* A15 Nb3Al [Pm-3n]: DFT (PBEsol) density of electronic states g(E) within roughly 0.2 eV on either side of the Fermi level 1.466 states/eV per atom
* TiTaSi$_{2}$ [Pmm2, No. 25]: DFT (PBEsol) density of electronic states g(E) within roughly 0.2 eV on either side of the Fermi level 0.555 states/eV per atom, average Fermi velocity 4.931 10⁵ m/s
* GaInNAs [R3m, No. 160], under 2 GPa: rVV10 density of electronic states g(E) within roughly 0.2 eV on either side of the Fermi level 0.244 states/eV per atom
* VTiC$_{2}$ [P-6m2, No. 187]: DFT (PBE) density of electronic states g(E) within roughly 0.2 eV on either side of the Fermi level 0.368 states/eV per atom, average Fermi velocity 4.165 10⁵ m/s
* TiN: DFT (PBE) density of electronic states g(E) within roughly 0.2 eV on either side of the Fermi level 0.429 states/eV per atom, average Fermi velocity 6.955 10⁵ m/s, isotropic shear modulus μ (Hill approximation) 188.7 GPa, Young's modulus (Voigt–Reuss–Hill average) 461.4 GPa, second-order elastic constant C$_{11}$ 583.6 GPa, second-order elastic constant C$_{12}$ 124.6 GPa [lab value: shear modulus 192 GPa (cubic), Young's modulus 450 GPa (298 K), C11 625 GPa (cubic), C12 165 GPa (cubic)]
* TiWAl6 [Cmmm]: SCAN density of electronic states g(E) within roughly 0.2 eV on either side of the Fermi level 0.210 states/eV per atom
* LuPdIn [P-62m, No. 189], ε$_{biax}$ = +2% in the (0001) plane: r2SCAN meta-GGA density of electronic states g(E) within roughly 0.2 eV on either side of the Fermi level 0.604 states/eV per atom, average in-plane stress (σ$_{xx}$ + σ$_{yy}$)/2 (tensile > 0) 2.442 GPa
* NbWMo [P3m1, No. 156], under 6 GPa: DFT (PBE) density of electronic states g(E) within roughly 0.2 eV on either side of the Fermi level 0.481 states/eV per atom, average Fermi velocity 7.998 10⁵ m/s
* GeSb2S4, sheet, on the lattice of GeSb2Se4: vdW-DF2 (remark: doubtful) density of electronic states g(E) within roughly 0.2 eV on either side of the Fermi level 0.178 states/eV per atom
* D0a TaNi$_{3}$, +0.5% [001] uniaxial strain: DFT (PBE) density of electronic states g(E) within roughly 0.2 eV on either side of the Fermi level 0.629 states/eV per atom, strain-induced change in total energy 0.212 meV per atom, uniaxial stress (tension positive) 1.254 GPa
* ThGe2 [I41/amd]: revTPSS density of electronic states g(E) within roughly 0.2 eV on either side of the Fermi level 0.553 states/eV per atom
* InBiSb$_{2}$ [P-4m2, No. 115], using the InAuSb$_{2}$ cell parameters: DFT (PBEsol) density of electronic states g(E) within roughly 0.2 eV on either side of the Fermi level 0.308 states/eV per atom, average Fermi velocity 4.909 10⁵ m/s
* Cr$_{3}$MnSi$_{4}$ [R3, No. 146]: DFT (PBE) density of electronic states g(E) within roughly 0.2 eV on either side of the Fermi level 0.880 states/eV per atom, spin polarisation near the Fermi level 9.40 %
* Os$_{2}$Se$_{3}$Te [P3m1, No. 156]: PBE+D3(BJ) density of electronic states g(E) within roughly 0.2 eV on either side of the Fermi level 0.735 states/eV per atom
* HfTiSe$_{4}$, two-dimensional crystal, uniaxial ε = +4% along the shortest lattice translation: DFT (PBE) (remark: doubtful) density of electronic states g(E) within roughly 0.2 eV on either side of the Fermi level 0.099 states/eV per atom
* Nb$_{2}$CO$_{2}$, two-dimensional crystal: r2SCAN meta-GGA density of electronic states g(E) within roughly 0.2 eV on either side of the Fermi level 0.189 states/eV per atom